1. SiO2(101) (α-cristobalite, 4.9 single silanols/nm²), reaction O-Ti(OMe)3* + H2O → O-Ti(OH)(OMe)2* + MeOH (co-reactant's ligand exchange; following O-H* + Ti(OMe)4 → O-Ti(OMe)3* + MeOH; the grafted Ti is bonded to one O and one OH of the surface), 1.63 nm² cell: HSE06-D3(BJ)//r2SCAN+rVV10 (remark: not checked against measurements) E_ads before reaction (negative = bound) -0.74 eV, reaction energy from separated reactants to separated products 0.06 eV, reaction energy at the best site found, after byproduct desorption and relative to the separated reactants 0.12 eV, reaction energy ΔEr before product desorption, referenced to the separated reactants -0.61 eV, energy required to desorb the gaseous product 0.67 eV
2. Ge(111) surface with each topmost Ge atom bonded to one H atom, etch step (*Ge)SiCl3 + HCl(g) → *GeH + SiCl4(g) (HCl breaking the last Si-Ge back bond), 1.25 nm² cell: rev-vdW-DF2//r2SCAN+rVV10 (remark: not checked against measurements) E_ads of the reactant (negative if bound) -0.19 eV, reaction energy from separated reactants to separated products -0.19 eV, reaction energy before product desorption (relative to isolated reactants) -0.47 eV, E_des of the gaseous product 0.28 eV
3. H-terminated Si(100)-(2×1) with one H per dimer atom, reaction Si-H* + In(acac)3 → Si-In(acac)2* + Hacac (ligand exchange on a hydrogen-ended surface), 1.18 nm² cell: RPBE//r2SCAN+rVV10 (remark: not checked against measurements) E_ads before reaction (negative = bound) 0.61 eV, reaction energy from separated reactants to separated products 0.31 eV, reaction energy ΔEr before product desorption, referenced to the separated reactants 1.28 eV, energy required to desorb the gaseous product -0.97 eV
4. beta-Si3N4 (0001) surface bearing 6.0 NH2 and 6.0 NH per nm², etch step (*N)2Si(OH)2 + H3PO4(g) → (*N)Si(OH)2(OPO(OH)2)···*NH (H3PO4 adding across the Si-N back bond; once the site has reacted with 1 H2O; the site also has a dative bond to *NH2), 1.50 nm² cell: HSE06-D3(BJ)//r2SCAN+rVV10 (remark: not checked against measurements; a proton is already shared or passed in the adsorbed state) reactant adsorption energy before reaction (negative means binding) -1.55 eV